C6H7NSe3 (space group P2_1/m, #11) by HISS => calculated electronic band gap 2.04 eV
Sr2AlTaO6 (space group P4/mmm, #123), ordering with P4/mmm symmetry, 67% of pairs unlike by DD-RSH-CAM => calculated electronic band gap 5.28 eV